Simulation summary

According to rev-vdW-DF2, Co(tmeda)Cl2 adsorbed on Co/Si-terminated CoSi(100) precovered with 14.1 Si per nm² (1.56 nm² cell, tmeda: tetramethylethylenediamine) (remark: the surface itself rearranges; an adsorbed state may be short-lived) has a shortest bond from adsorbate Co to surface Si of 2.22 Å, a shortest bond from adsorbate Cl to surface Si of 2.33 Å, a C-N bond length within the adsorbate of 1.48 Å, a C-C bond length within the adsorbate of 1.52 Å, a Co-N bond length within the adsorbate of 2.22 Å and a longest Co-Cl bond length within the adsorbate of 2.35 Å.

According to rev-vdW-DF2, Co(iPr-amd) adsorbed on Co/Si-terminated CoSi2(110) (iPr-amd: N,N'-diisopropylacetamidinate) has a shortest bond from adsorbate Co to surface Si of 2.38 Å, a shortest bond from adsorbate Co to surface Co of 2.67 Å, a shortest bond from adsorbate N to surface Si of 1.84 Å, a longest C-C bond length within the adsorbate of 1.53 Å, a Co-N bond length within the adsorbate of 1.99 Å and a longest C-N bond length within the adsorbate of 1.49 Å.